Calculated properties

With rVV10, we obtain for SnZnS2 (Pm) (+1% uniaxial strain along [100]) an E(ε) − E(0) of 0.139 meV atom⁻¹ and a longitudinal stress in uniaxial tension (+) or compression (−) of 0.170 GPa.

With GFN1-xTB (tight binding), we obtain for Ga3AlO6 (Cm) (+3.6% uniaxial strain along [100]) an E(ε) − E(0) of 4.748 meV atom⁻¹ and a longitudinal stress in uniaxial tension (+) or compression (−) of 3.725 GPa.

With PET-OMat-S (machine-learned potential), we obtain for FeNiO$_{3}$ (R$\bar{3}$) (+2% biaxial strain in the (10-10) plane) an E(ε) − E(0) of 5.654 meV atom⁻¹ and an average in-plane stress (tensile positive) of 4.245 GPa.

Calculations on LiInTe2 (R3m) (+2% biaxial strain in the (0001) plane, other dimensions held) with DFT-PBE (remark: doubtful: it includes the strain energy of another functional's geometry) yield an E(ε) − E(0) of -6.194 meV atom⁻¹.

Calculations on lanthanum pentaphosphide (LaP$_{5}$) (P2$_{1}$/m) (+1.5% biaxial strain in the (001) plane, other dimensions held) with MACE-MPA-0+D3(BJ) (machine-learned potential) (remark: doubtful: it relaxed to a cell whose proportions differ from the given one's by over 8%) yield an E(ε) − E(0) of 3.911 meV atom⁻¹ and an average in-plane stress (tensile positive) of 2.072 GPa.

With PET-OMAD-S (machine-learned potential), we obtain for AgAlNa$_{4}$Sn$_{2}$ (C2/m) (-1% uniaxial strain along [001]) an E(ε) − E(0) of 0.299 meV atom⁻¹ and a longitudinal stress in uniaxial tension (+) or compression (−) of -0.386 GPa.

With DFT-r2SCAN, we obtain for pyrite-type MgTe2 (Pa-3) (+3% biaxial strain in the (111) plane) an E(ε) − E(0) of 13.22 meV atom⁻¹ and an average in-plane stress (tensile positive) of 2.293 GPa.

With GFN1-xTB (tight binding), we obtain for titanium dioxide(B) (C2/m) (-0.75% uniaxial strain along [010]) an E(ε) − E(0) of 0.345 meV atom⁻¹ and a longitudinal stress in uniaxial tension (+) or compression (−) of -1.351 GPa.

With rigid-ion Morse (force field), we obtain for zirconium silicate (ZrSiO$_{4}$) (P6$_{3}$mc) (+3% biaxial strain in the (0001) plane, other dimensions held) an E(ε) − E(0) of 30.27 meV atom⁻¹ and an average in-plane stress (tensile positive) of 6.254 GPa.

Calculations on zinc-blende cadmium sulphide (F$\bar{4}$3m) (+3% biaxial strain in the (001) plane) with CHGNet 0.3.0 (machine-learned potential) yield an E(ε) − E(0) of 4.156 meV atom⁻¹ and an average in-plane stress (tensile positive) of 0.883 GPa.

With PET-OMat-S (machine-learned potential), we obtain for wurtzite magnesium sulfide (P6$_{3}$mc) (-1.6% biaxial strain in the (0001) plane) an E(ε) − E(0) of 3.157 meV atom⁻¹ and an average in-plane stress (tensile positive) of -1.437 GPa.

Calculations on Ta2O5 (Pbam) (+2.25% shear strain between [010] and [100]) with PET-OMat-S (machine-learned potential) yield an E(ε) − E(0) of 0.631 meV atom⁻¹ and a τ of 0.481 GPa.

With PBE+D3(BJ), we obtain for ZrTiCl8 (P2) (+1.5% biaxial strain in the (001) plane, other dimensions held) an E(ε) − E(0) of 0.775 meV atom⁻¹ and an average in-plane stress (tensile positive) of 0.527 GPa.

Calculations on Al$_{5}$GaN$_{6}$ (P31m) (-3% uniaxial strain along [0001]) with PET-OMat-S (machine-learned potential) yield an E(ε) − E(0) of 10.09 meV atom⁻¹ and a longitudinal stress in uniaxial tension (+) or compression (−) of -9.476 GPa.

Calculations on zirconium dioxide (ZrO$_{2}$) (P4$_{2}$/nmc) (+0.75% biaxial strain in the (110) plane) with rigid-ion Morse (force field) (remark: doubtful) yield an E(ε) − E(0) of 2.839 meV atom⁻¹ and an average in-plane stress (tensile positive) of 5.447 GPa.

Calculations on CaCdMo$_{2}$O$_{8}$ (I$\bar{4}$) (-0.5% biaxial strain in the (100) plane) with DFT-PBEsol yield an E(ε) − E(0) of 0.318 meV atom⁻¹ and an average in-plane stress (tensile positive) of -0.658 GPa.